When W4MoC5 (P-6m2) (compare: mixture) is calculated with RPBE against the same mixture, the E_RPBE(compound) − E_RPBE(competing-phase mixture) is 1 meV per atom.
We ran RPBE against the same mixture on tetragonal Rb2CaH4 (I4/mmm, #139) (compare: mixture) and found that its E_RPBE(compound) − E_RPBE(competing-phase mixture) is -1 meV per atom.
When rhombohedral NaLuS2 (R-3m, #166) (compare: mixture) is calculated with RPBE against the same mixture, the E_RPBE(compound) − E_RPBE(competing-phase mixture) is -146 meV per atom.
We ran RPBE against the same mixture on tetragonal VTcB2 (I41md, #109) (compare: mixture) and found that its E_RPBE(compound) − E_RPBE(competing-phase mixture) is -10 meV per atom.
We ran RPBE against the same mixture on triclinic ordered Ta0.5Nb0.5SCl3 (P-1, #2) (compare: mixture) and found that its E_RPBE(compound) − E_RPBE(competing-phase mixture) is 21 meV per atom.